4H-silicon carbide [P6₃mc, hexagonal], Au interstitial defect, 4H polytype, charge +2, spin 1/2, about Cs symmetry, nucleus: Si with 4 C at 1.84 to 1.90 Å, 1 Au at 2.31 Å and 5 Si at 2.40 to 2.49 Å, part of the defect, 3.72 Å from the atom with the most spin | r2SCAN on HSE06 geometries (remark: the isotropic part lacks core polarization) | isotropic ²⁹Si hyperfine coupling a: -12.9 MHz | axial ²⁹Si hyperfine coupling b (A∥ = a + 2b): -1.73 MHz
diamond cubic silicon, Te–vacancy pair (Te_Si–V_Si), charge 0, spin 1, about C3v symmetry, nucleus: Si with 3 Si at 2.35 to 2.37 Å, with the most spin, mean of 3 alike | DD-PBE0 on HSE06 geometries (remark: the ground state is unsure; the isotropic part lacks core polarization) | isotropic ²⁹Si hyperfine coupling a: -182 MHz | axial ²⁹Si hyperfine coupling b (A∥ = a + 2b): -16.8 MHz